Calculated properties

According to r²SCAN, a free-standing 2D crystal of MoWS4 has an IP of 6.01 eV. At the HSE06+D3(BJ) level, a slab model of the (11-20) surface of InBP2 (about 7 Å thick (on the ordered crystal's own axes), with Sb for the outermost P) shows an IP of 5.03 eV. At the HSE level, the (11-20) surface plane of SnPbSTe (R3m) (8.6 Å film) shows an IP of 4.77 eV. According to r²SCAN, the (110) surface plane of xenotime YPO4 (7.3 Å film) has an IP of 7.62 eV.